Compound  Case  Theory  Remark  Interlayer spacing (between the lower Rh and the upper TiSi2) [Å]  Shortest Rh-Si distance (between the lower Rh and the upper TiSi2) [Å]  Shortest Rh-Ti distance (between the lower Rh and the upper TiSi2) [Å]
fcc Rh(111) / Ti-terminated C49 TiSi2(010) junction  listed from the bottom up, matched at 12:6 surface cells, strained by up to 1.8%, each crystal's close-packed rows turned from the last one's by 14°  DFT-r2SCAN  an idealized interface  2.06  2.40  2.34